At the r2SCAN ΔSCF level, the oxygen vacancy next to a hydrogen interstitial in wurtzite BeO (charge +1, atom: Be with 3 O at 1.58 Å, 1.9 Å from the defect) (remark: such values missed their lab check, which had only other elements; the H fills the vacancy) shows a core-level Be 1s binding-energy shift (relative to the perfect crystal) of 1.10 eV. According to PBEsol ΔSCF on r2SCAN geometries, beryllium substituting for silicon next to vanadium substituting for silicon in 4H-SiC (P6_3mc, #186) (4H polytype, charge -1, on the Si site with 4 C at 1.88 to 1.89 Å and the Si site with 4 C at 1.89 to 1.90 Å, atom: Be with 4 C at 1.86 to 2.05 Å, part of the defect) (remark: such values missed their lab check, which had only other elements) has a core-level Be 1s binding-energy shift (relative to Be on Si's site at charge -2) of 0.76 eV.